Calculated properties

orthorhombic tridymite (SiO2) in C2221, orthorhombic, under biaxial strain of +2% in the (001) plane, other dimensions fixed / non-SCC DFTB (tight binding) / energy relative to the unstrained cell 2.664 meV/atom / mean in-plane stress, positive in tension 1.552 GPa
orthorhombic AlGa2As3 in Imm2, orthorhombic, +4.5% biaxial strain parallel to (001) / GFN1-xTB (tight binding) / energy relative to the unstrained cell 20.38 meV/atom / mean in-plane stress, positive in tension 2.950 GPa
β-Ge3N4 in P63/m, hexagonal, -1.2% biaxial strain parallel to (0001) / WC / energy relative to the unstrained cell 4.241 meV/atom / mean in-plane stress, positive in tension -4.524 GPa
tetragonal IrTaBa2O6 in P4/mmm, tetragonal, +3% biaxial strain parallel to (001) / CHGNet 0.3.0 (machine-learned potential) / energy relative to the unstrained cell 19.08 meV/atom / mean in-plane stress, positive in tension 7.079 GPa
rhombohedral Ga3InO6 in R3, rhombohedral, -0.8% biaxial strain parallel to (0001) / GFN1-xTB (tight binding) / energy relative to the unstrained cell 1.175 meV/atom / mean in-plane stress, positive in tension -2.161 GPa
GaN, under biaxial strain of +3% in the (11-20) plane, other dimensions fixed / MACE-MPA-0+D3(BJ) (machine-learned potential) / energy relative to the unstrained cell 24.48 meV/atom / mean in-plane stress, positive in tension 10.88 GPa
rocksalt ScN in Fm-3m, cubic, -2% biaxial strain parallel to (001) / PET-OMat-S (machine-learned potential) / energy relative to the unstrained cell 13.16 meV/atom / mean in-plane stress, positive in tension -9.582 GPa
orthorhombic CrWO6 in Cmm2, orthorhombic, under +5.4% shear between [010] and [001] / GGA-PBE / energy relative to the unstrained cell 5.629 meV/atom / shear stress 2.437 GPa
monoclinic W3TaS8 in Cm, monoclinic, -2% biaxial strain parallel to (100) / PBE+D3(BJ) / energy relative to the unstrained cell 13.21 meV/atom / mean in-plane stress, positive in tension -6.081 GPa
tetragonal SnZnCu2S4 in I-42m, tetragonal, uniaxial strain ε = +0.8% along [001] / DFT-LDA / energy relative to the unstrained cell 0.259 meV/atom / uniaxial stress, positive in tension 0.530 GPa
SnGeO2, free-standing 2D crystal, ε_xx = +2.4%, other strain components zero, x ∥ shortest lattice vector / MACE-MPA-0 (machine-learned potential) / energy relative to the unstrained cell 1.336 meV/atom / uniaxial stress, positive in tension 0.523 N/m
monoclinic GeO2 in C2/c, monoclinic, -0.5% biaxial strain parallel to (001) / PET-OMAD-S (machine-learned potential) / energy relative to the unstrained cell 0.161 meV/atom / mean in-plane stress, positive in tension -0.322 GPa